First-principles data

Calculations on C5Ge2Sn9 [R3m] with GGA-PBEsol yield a formation energy from the elements of 0.74 eV per atom. With rev-vdW-DF2, we obtain for AlBrHI [P-3m1] a formation energy from the elements of -0.35 eV per atom. Calculations on Pd5P [Cmme] with MACE-MPA-0 (machine-learned potential) yield a formation energy from the elements of -0.13 eV per atom. Calculations on TiMnIrPt [Pmmm] with MACE-MPA-0 (machine-learned potential) yield a formation energy from the elements of -0.69 eV per atom. With r²SCAN+D3(BJ), we obtain for C26H12F6P2S4 [P-1] a formation energy from the elements of -0.25 eV per atom. Calculations on CoPdSi2Zr [F222] with r²SCAN yield a formation energy from the elements of -0.74 eV per atom. Calculations on MoNbNiRu [F-43m] with RPA@PBEsol (remark: doubtful: it includes the strain energy of another functional's geometry) yield a formation energy from the elements of 0.07 eV per atom. With WC, we obtain for MgPb3S4 [Pmm2] (remark: doubtful: it includes the strain energy of another functional's geometry) a formation energy from the elements of -0.72 eV per atom. Calculations on Pd4Si3Sr2 [I-4m2] with LDA (remark: doubtful: it includes the strain energy of another functional's geometry) yield a formation energy from the elements of -0.71 eV per atom. Calculations on Ga7Pd3 [Im-3m] with GGA-PBEsol yield a formation energy from the elements of -0.45 eV per atom. With rSCAN, we obtain for Br3ClCs2Ge [Immm] a formation energy from the elements of -1.58 eV per atom. With r²SCAN, we obtain for IrNiSr [Imma] a formation energy from the elements of -0.18 eV per atom.